According to hybrid DFT (HSE06), YAgTe2 (space group P-421m) has a computed direct gap E_g^dir of 1.49 eV.